With PBEsol, we obtain for a (0001) thin film of Pb (thickness of about 15 Å, with substitution of the outermost Pb by Sn) an average DOS within approximately ±0.2 eV of the Fermi level of 0.642 states/eV per atom.
Calculations on NiCu₄ (#12) with PBE yield an average DOS within approximately ±0.2 eV of the Fermi level of 0.478 states/eV per atom.
With r²SCAN, we obtain for a (0001)-oriented surface of rhombohedral Bi (11.6 Å thick film) an average DOS within approximately ±0.2 eV of the Fermi level of 0.117 states/eV per atom.
Calculations on a (111) thin film of Ni₃Fe (thickness of about 10 Å, with substitution of the outermost Ni by Co) with revPBE yield an average DOS within approximately ±0.2 eV of the Fermi level of 0.907 states/eV per atom and a maximum local spin moment of 2.968 μ_B.
Calculations on a (100)-oriented surface of ZrTa₂C₃ (#11) (5.5 Å thick film) with PBEsol yield an average DOS within approximately ±0.2 eV of the Fermi level of 0.491 states/eV per atom.
Calculations on the (10-10) surface of CoAg (R-3m) (4.7 Å film) with r²SCAN yield an average DOS within approximately ±0.2 eV of the Fermi level of 0.602 states/eV per atom, a spin polarization P close to the Fermi level of -50.65 % and a maximum local spin moment of 2.061 μ_B.
Calculations on a (010)-oriented surface of ordered W₀.₆Mo₀.₄ (#69) (6.7 Å thick film) with r²SCAN yield an average DOS within approximately ±0.2 eV of the Fermi level of 0.830 states/eV per atom.
With PBEsol, we obtain for a (010)-oriented surface of C54 TiSi₂ (#70) (6.2 Å thick film) an average DOS within approximately ±0.2 eV of the Fermi level of 0.618 states/eV per atom.
With PBE, we obtain for a (110) thin film of Ti₂HgSn (film thickness ca. 7 Å, Miller indices {101} referred to the underlying tetragonal lattice) an average DOS within approximately ±0.2 eV of the Fermi level of 1.316 states/eV per atom.
With PBEsol, we obtain for a (110)-oriented surface of YAuPb (#216) (7.1 Å thick film) an average DOS within approximately ±0.2 eV of the Fermi level of 0.949 states/eV per atom.
Calculations on AuAgAl (#160) with PBEsol yield an average DOS within approximately ±0.2 eV of the Fermi level of 0.251 states/eV per atom and a Fermi velocity averaged over the Fermi surface of 10.51 10⁵ m/s.
With revPBE, we obtain for a (010)-oriented surface of HfZrTiN₃ (#44) (8.9 Å thick film) an average DOS within approximately ±0.2 eV of the Fermi level of 0.446 states/eV per atom.
With rev-vdW-DF2, we obtain for a nanosheet of PbSi₃C₃Sn (#156) (2-layer-thick film) (remark: doubtful: the k-mesh, or the interpolation on it, may be too coarse) an average DOS within approximately ±0.2 eV of the Fermi level of 0.213 states/eV per atom.
With RPBE, we obtain for a (112̄0)-oriented surface of ordered Hf₀.₂₅Zr₀.₇₅ (#187) (9.5 Å thick film) (remark: doubtful) an average DOS within approximately ±0.2 eV of the Fermi level of 0.911 states/eV per atom.
With LDA, we obtain for the (010) surface of TaW (Cmme) (4.6 Å film) an average DOS within approximately ±0.2 eV of the Fermi level of 1.288 states/eV per atom.
Calculations on NiCoB₂ (#11) with LDA yield an average DOS within approximately ±0.2 eV of the Fermi level of 0.470 states/eV per atom.
Calculations on the (100) surface of TiTaGe2Si2 (C2) (6.4 Å film) with rev-vdW-DF2 yield an average DOS within approximately ±0.2 eV of the Fermi level of 0.536 states/eV per atom.
Calculations on α-Sn (Fd-3m) with r²SCAN (remark: doubtful) yield an average DOS within approximately ±0.2 eV of the Fermi level of 0.044 states/eV per atom.
Calculations on a (0001) thin film of Cu₂Al₃ (thickness of about 10 Å, with substitution of the outermost Al by Ir) with PBEsol (remark: doubtful) yield an average DOS within approximately ±0.2 eV of the Fermi level of 0.578 states/eV per atom.
Calculations on the (11-20) surface of HgIn (R-3m) (5.6 Å film) with PBE+D3 yield an average DOS within approximately ±0.2 eV of the Fermi level of 0.515 states/eV per atom.
Calculations on ScAl₂P₃ (#187) with PBE yield an average DOS within approximately ±0.2 eV of the Fermi level of 0.184 states/eV per atom.
Calculations on a sheet of CoSO (P3m1) (1 layer) with PBEsol yield an average DOS within approximately ±0.2 eV of the Fermi level of 0.958 states/eV per atom.
Calculations on a (001)-oriented surface of PdNiSi₂ (#11) (11.9 Å thick film) with r²SCAN yield an average DOS within approximately ±0.2 eV of the Fermi level of 0.407 states/eV per atom.
Calculations on the (110) surface of HfTi3 (P4/mmm) (10.6 Å film) with PBEsol yield an average DOS within approximately ±0.2 eV of the Fermi level of 1.944 states/eV per atom.
With LDA, we obtain for a nanosheet of CuScAsCl (#160) (2-layer-thick film) an average DOS within approximately ±0.2 eV of the Fermi level of 0.909 states/eV per atom.
With PBEsol, we obtain for a (101)-oriented surface of YB₂C₂ (#127) (5.8 Å thick film) an average DOS within approximately ±0.2 eV of the Fermi level of 0.340 states/eV per atom.
With PBEsol, we obtain for a (101̄0)-oriented surface of C14 YOs₂ (#194) (13.6 Å thick film) an average DOS within approximately ±0.2 eV of the Fermi level of 1.179 states/eV per atom.
Calculations on a (110)-oriented surface of TiMg (#221) (14.1 Å thick film) with PBE yield an average DOS within approximately ±0.2 eV of the Fermi level of 1.362 states/eV per atom.
Calculations on HfCoNiSi2 (I-4m2) with PBEsol yield an average DOS within approximately ±0.2 eV of the Fermi level of 0.705 states/eV per atom, a spin polarization P close to the Fermi level of 5.27 % and a maximum local spin moment of 0.253 μ_B.
Calculations on ordered Hf₀.₅Ti₀.₅SeTe (#6) with LDA yield an average DOS within approximately ±0.2 eV of the Fermi level of 0.339 states/eV per atom.
With PBE+D3(BJ), we obtain for diamond-cubic Ge (#227) (remark: doubtful) an average DOS within approximately ±0.2 eV of the Fermi level of 0.018 states/eV per atom.
With LDA, we obtain for a (100)-oriented surface of rutile VO₂ (#136) (6.9 Å thick film) an average DOS within approximately ±0.2 eV of the Fermi level of 0.455 states/eV per atom, a spin polarization P close to the Fermi level of 73.81 % and a maximum local spin moment of 1.581 μ_B.